Computed values

a regular Al-O bond near the interface of Al2O3 on GaN(0001), 1.1 Å into the amorphous Al2O3 from interface 2, the N face, (000-1), of GaN against Al2O3, total charge 0, reaction: among the atoms of Al-O + HF, a step that breaks Al-O and O-H and forms Al-O and O-H by hybrid DFT (HSE06) (remark: one path at one site in one model; a more direct path may be much lower; not checked against measurements) => E_TS − E(site⁰) − E(HF, gas) 2.45 eV